Computed values

With r²SCAN, we obtain for wurtzite AlN doped with 33.3% Y on the cation sites ((0001) film at 0% biaxial strain, one quasi-random Al32Y16N48 cell) (remark: not checked against measurements) a longitudinal sound speed along c at open circuit of 8.01 km/s.

With HSE06 ΔSCF, we obtain for an Al atom (bonded to 4 O at 1.70 to 1.80 Å; 1.8 Å from the defect's centre; 3.3 Å into the amorphous Al2O3 from the interface) at an O vacancy (charge +2; 5.1 Å into the amorphous Al2O3 from the interface) in a stack of a-Al2O3/a-InGaZn4O7 stack (remark: atoms' shifts narrowly missed their lab check; one small model of the interface; includes a wider rearrangement of the stack; the frozen core made Al's shifts 12% off in test molecules) a core-level Al 2p binding-energy shift (relative to the same atom without the defect) of 1.14 eV.

With r²SCAN, we obtain for Al on Cu's site paired with interstitial Cu in copper dialuminide (space group I4/mcm, No. 140) (lowest such form found) a relaxation volume (96-site supercell) of 23.7 Å³.

With HSE06 ΔSCF on r²SCAN geometries, we obtain for interstitial B in zinc-blende SiGe (space group F-43m) (an ordered alloy, charge -1, atom: Si with 1 B at 2.01 Å and 3 Ge at 2.40 to 2.45 Å, 2.0 Å from the defect) (remark: such values missed their lab check; one k-point can split like atoms by about 0.3 eV; the frozen core may make Si's shifts 10 to 20% too large) a core-level Si 2p binding-energy shift (relative to the perfect crystal) of -0.30 eV.

Calculations on the elementary step Co(CO)2(NO)* → Co(CO)(NO)* + CO* on CoSi(100) with mixed Co/Si termination with harmonic transition-state theory on r²SCAN+rVV10//rev-vdW-DF2 (remark: the same calculation in rev-vdW-DF2 missed its lab check on barriers; the slab's lower magnetic state isn't used) yield a log10 of the forward rate constant in s⁻¹ (200 °C) of 12.0, a log10 of the forward rate constant in s⁻¹ (300 °C) of 12.1, a log10 of the forward rate constant in s⁻¹ (400 °C) of 12.3 and a log10 of the backward rate constant in s⁻¹ (300 °C, per site at unit coverages) of 6.8.

With scalar-relativistic r²SCAN, we obtain for an isolated neutral Be–Rb atom pair (lowest electronic state found) a highest occupied orbital energy (1.4 Å apart) of -2.87 eV, a highest occupied orbital energy (1.5 Å apart) of -2.87 eV, a highest occupied orbital energy (1.6 Å apart) of -2.85 eV, a highest occupied orbital energy (1.8 Å apart) of -2.76 eV, a highest occupied orbital energy (2 Å apart) of -2.62 eV and a highest occupied orbital energy (2.2 Å apart) of -2.32 eV.

With HSE06-D3//r²SCAN+rVV10, we obtain for BuPO3H2 adsorbed on bare α-MoO3(010) (coverage 0.77 per nm², intact) (remark: not checked against measurements) an adsorption energy (negative if bound) of -0.84 eV.

Calculations on CH2CHNH2 adsorbed on NiAl(110) exposing both Al and Ni atoms with detailed balance with unit sticking on rev-vdW-DF2 (remark: this method missed its lab check on binding energies) yield a log10 of the desorption rate constant in s⁻¹ (200 °C) of 9.4, a log10 of the desorption rate constant in s⁻¹ (300 °C) of 10.8 and a log10 of the desorption rate constant in s⁻¹ (400 °C) of 11.8.

With B3LYP-D4/C-PCM, we obtain for the second transition state in the aqueous cleavage of the Si-O bond of Si(OH)2F-OSiH3 (a cluster model of SiO2) by water (helped by NH4⁺) (3 further explicit waters, etchant at 1 mol/L, associative path; at this point: H transfer) a Si-O distance (bond to the leaving group) of 1.659 Å and a magnitude of the imaginary frequency of 517 cm-1.

Calculations on a C dangling bond (backed by three Si, a C adatom over a second-layer C) (charge 0; spin moment 1 μB; 0.4 Å into the amorphous SiO2 from the interface at the Si face (0001) of 4H-SiC; nearest its centre are C at 0.0 Å, Si at 2.0 Å and Si at 2.0 Å) in a stack of SiO2 on the polar faces of 4H-SiC (model 2) with PBEsol on HSE06 geometries (remark: atoms' shifts narrowly missed their lab check; one small model of the interface) yield an initial-state C 1s binding-energy shift caused by the defect (one atom 0.0 Å from the defect's centre) of 0.34 eV, an initial-state Si 2p binding-energy shift caused by the defect (mean over 3 atoms 2.0 Å from the defect's centre) of 0.04 eV, an initial-state C 1s binding-energy shift caused by the defect (one atom 2.2 Å from the defect's centre) of 0.43 eV, an initial-state O 1s binding-energy shift caused by the defect (one atom 3.4 Å from the defect's centre, the lower in value of 2 sorts there) of -0.10 eV, an initial-state O 1s binding-energy shift caused by the defect (one atom 3.4 Å from the defect's centre, the higher in value of 2 sorts there) of -0.02 eV and an initial-state O 1s binding-energy shift caused by the defect (one atom 3.5 Å from the defect's centre, the lower in value of 2 sorts there) of -0.10 eV.

With r²SCAN+rVV10, we obtain for a C atom (bonded to H, 2 C and Zr; one of 5 alike) of intact adsorbed ZrCp(NMe2)3 on Ir(111), with a quarter layer of O in fcc hollows (2×2) (coverage 0.98 per nm²) a bond length C-H of 1.08 Å, a shortest bond length C-C of 1.41 Å, a longest bond length C-C of 1.42 Å, a bond length C-Zr of 2.55 Å and a height above the adsorbate-free surface's top heavy atom of 3.4 Å.

With r²SCAN+rVV10, we obtain for the TaC/o-Hf0.5Zr0.5O2/TaC stack in short circuit ((001)-oriented Pca2_1 film, Ta-terminated (111) electrodes) (8 cation planes thick, ordered alloy, rock-salt TaC strained to fit the film, abrupt single-domain model, polarization counted from cubic fluorite, at the interface that the polarization points away from) (remark: not checked against measurements) an areal density of contacts from the film's Hf to the electrode's Ta of 12.6 per nm², a shortest length of contacts from the film's Hf to the electrode's Ta of 3.06 Å and a mean length of contacts from the film's Hf to the electrode's Ta of 3.58 Å.

With r²SCAN ΔSCF on HSE06 geometries, we obtain for an Al atom (bonded to 4 O at 1.70 to 1.78 Å; 4.8 Å into the amorphous Al2O3 from the interface at the N face (000-1) of GaN) in a stack of Al2O3-on-GaN heterostructure with (0001) substrate orientation (remark: atoms' shifts narrowly missed their lab check; one small model of the interface; the glass has partly ordered; the frozen core made Al's shifts 12% off in test molecules) a core-level Al 2p binding-energy shift (relative to the mean line inside the amorphous Al2O3) of -0.59 eV.

Calculations on interstitial H in non-crystalline In-Zn oxide of metal ratio In:Zn = 1:5 with HISS (remark: a learned potential made the glass; not checked against measurements; some of its traps are shallow in r2SCAN, and may ionise in a larger cell) yield a standard deviation over samples of the transition level (+1/-1, between each charge's most stable site) of 0.24 eV.

With rev-vdW-DF2//r²SCAN+rVV10, we obtain for the etch step (*N)2SiF2 + FNO(g) → (*N)SiF3 + *N(NO) (FNO breaking the Si-N back bond; once the site has reacted with 1 HF) on amorphous Si3N4 surface with 4.3 F/nm² and 4.3 NH/nm² (at the Si that starts bonded to F at 1.58, F at 1.58, N at 1.72 and N at 1.74 Å, whose 1.72 Å bond breaks, 1.16 nm² cell) (remark: r2SCAN+rVV10 missed its lab check on barriers; a lower path may exist; its edge-sharing tetrahedra may be unusually reactive; one patch of a glass that a learned potential made; one site of one small amorphous model; the surface is metastable, as it has a lower form) an activation barrier (from the adsorbed state) of 0.66 eV, a transition-state energy (relative to the separated reactants) of 0.25 eV, a reverse barrier of 1.21 eV and an overall barrier (largest rise from any state to a later one) of 0.66 eV.

Calculations on Cr on W's site in 2H-WSe2 (space group P63/mmc) with DD-RSH-CAM (remark: a charge may not be stable; this method missed its lab check) yield a lowest stable charge of -2 e.

With ωB97M-V//ωB97X-D3(BJ), we obtain for gaseous Ni(EtCp)H (name: (ethylcyclopentadienyl)hydridonickel) (remark: spin-contaminated) a change in the cation's energy on relaxing from the neutral's geometry of -0.49 eV.

Calculations on the ligand transfer O* + CCl4 → O-CCl3* + Cl*, which hands Cl to a top Al atom (originally bonded to 3 O) on adsorbate-free α-Al2O3(0001) (1.37 nm² cell) with r²SCAN+rVV10 yield a zero-point correction to the adsorption energy before reaction of 0.02 eV.

Calculations on Al(N(CH3)2)F adsorbed on Al-terminated γ-TiAl(110) with rev-vdW-DF2 (remark: this method missed its lab check) yield a formation energy (against Al(s), CH4(g), NH3(g), HF(g) and H2(g)) of -1.54 eV.

With r²SCAN+rVV10//rev-vdW-DF2, we obtain for the reaction Ti(N(CH3)2)2Cl2(g) + 15/4 [AlH(CH3)2]2(g) → Al3Ti(s) + 2 Al(N(CH3)2)(CH3)2(g) + 2 Al(CH3)2Cl(g) + 1/2 AlH2(CH3)(g) + 13/2 CH4(g) (remark: this method missed its lab check, putting depositions too far uphill) an electronic reaction energy of -2.47 eV, a reaction free energy with each gas at 1 bar (200 °C) of -5.70 eV, a reaction free energy with each gas at 1 bar (300 °C) of -6.42 eV and a reaction free energy with each gas at 1 bar (400 °C) of -7.12 eV.

Calculations on the gas-phase dissociative ionization e⁻ + AlMe2(O2CH) → AlMe(O2CH) + CH3⁺ + 2 e⁻ with ωB97M-V//ωB97X-D3(BJ) (remark: not checked against measurements) yield a thermochemical threshold energy at 0 K of 13.56 eV.

Calculations on the reaction O-H* + Ti(NMe2)4 → O-Ti(NMe2)3* + HNMe2 (Ti(NMe2)4 = tetrakis(dimethylamido)titanium) at a full inhibitor layer of butanethiol (bound by BuSH + OH* → C4H9S* + H2O; 2.7 per nm²) on a-TiO2 with a surface OH coverage of 4.1 per nm² (1.46 nm² cell) with r²SCAN+rVV10 (remark: not checked against measurements; a surface atom is drawn up, over an unknown barrier; one patch of a glass that a learned potential made; the separated products may be too high) yield a reaction energy (from the separated reactants to the separated products) of -0.70 eV.

With scalar-relativistic CCSD(T), we obtain for an isolated neutral F–Os atom pair (lowest electronic state found, head-on collision, by centre-of-mass energy) (remark: not checked against measurements; lacks spin-orbit coupling, which matters here) a distance of closest approach (at 1 eV) of 1.436 Å, a distance of closest approach (at 3 eV) of 1.389 Å, a distance of closest approach (at 10 eV) of 1.276 Å, a distance of closest approach (at 30 eV) of 1.115 Å and a distance of closest approach (at 100 eV) of 0.896 Å.

Calculations on SiH3SiH2SiH2* → SiH3SiH2* + SiH2* over Ni-terminated δ-Ni2Si (100) (b < a < c) with harmonic transition-state theory on optB88-vdW//rev-vdW-DF2 (remark: the same calculation in rev-vdW-DF2 missed its lab check on barriers; a bond is so stretched that an adsorbate may be little more than its pieces; only an estimate, as no saddle converged) yield a log10 of the backward rate constant in s⁻¹ (300 °C, per site at unit coverages) of 5.4.